Computed values

According to LDA, Bi2GeO5 (Cmc21, no. 36) ((100) in-plane biaxial strain of +1.5%, no out-of-plane cell relaxation) has a computed smallest direct gap of 2.334 eV. Experimentally, Bi2GeO5 (orthorhombic, Cmc21) has an optical gap of 3.35 eV (powder, nanostructure, from absorption edge near 370 nm, nanosheet microflowers, UV-vis diffuse reflectance).

According to DD-r²SCANH+SOC, Ga7NP6 (I-4m2) has a computed smallest direct gap of 1.730 eV.